formula, space group, system, theory, result
antifluorite ReK2Cl6, Fm-3m, -, r2SCAN+rVV10, magnetic moment 0.00 μB/atom
orthorhombic CoBiYO6, Pbcn, -, r2SCAN+U+rVV10, enthalpy of formation -1.82 eV/atom
Be12Sb4O21, P1, -, r2SCAN meta-GGA, enthalpy of formation -2.44 eV/atom
orthorhombic MnNb2B4, Immm, -, r2SCAN meta-GGA, modulus of rigidity 169 GPa; elastic modulus 408 GPa
tetragonal ZnCuSiPSe2, I-42d, -, HSE06 hybrid DFT, computed minimum direct band gap 1.92 eV
monoclinic SnMg4O5, P21/c, -, r2SCAN+rVV10, volume 11.7 Å^3/atom
hexagonal Hf3GeC2 (10-10) surface, P63/mmc, -, r2SCAN meta-GGA, workfunction 3.81 eV
1T-SiTe2, -, -, r2SCAN+D4, volume 28.1 Å^3/atom
tetragonal AlGaMnSmGe, P4/nmm, -, r2SCAN meta-GGA, bulk modulus B 84 GPa
orthorhombic BeFeSi, Pnma, temperature: 300, "Boltzmann equation in PET-MAD, on a structure that the potential relaxed and DFT didn't", "direction-averaged lattice thermal conductivity at 300 K from the phonon BTE with a machine-learning interatomic potential 26.51 W/m·K; largest principal value of the lattice thermal conductivity tensor at 300 K (machine learning interatomic potential, phonon BTE) 28.65 W/m·K; lattice thermal conductivity along the least conductive direction at 300 K (BTE, machine-learned potential) 23.32 W/m·K; MLIP-based Boltzmann-transport lattice thermal conductivity anisotropy (highest/lowest direction) at 300 K 1.23; isotopically pure mean κL at 300 K (MLIP, BTE) 27.08 W/m·K; mean relative phonon linewidth at 300 K (BTE, machine-learning potential) 0.50 %"
tetragonal Th2YO2Se3, I4/mmm, -, r2SCAN meta-GGA, bulk modulus B 89 GPa
rhombohedral BiSbS3, R3m, "scheme: MBD-FI, parts: layers", HSE06+MBD-FI (on r2SCAN+rVV10's structures), exfoliation energy E_exf from HSE06 with the MBD-FI dispersion correction 10.2 meV Å⁻²
pyrite CuS2 (100) surface, -, -, r2SCAN+rVV10, specific surface energy 0.47 J/m²
TiReO4, I41md, -, r2SCAN meta-GGA, volume 10.7 Å^3/atom
cubic Ru3Ba2O9, I23, -, r2SCAN meta-GGA, enthalpy of formation -1.81 eV/atom
tetragonal Mn3Cu3O8, P43212, -, r2SCAN+rVV10, mass density 5.78 g/cm^3; cohesive energy 4.83 eV/atom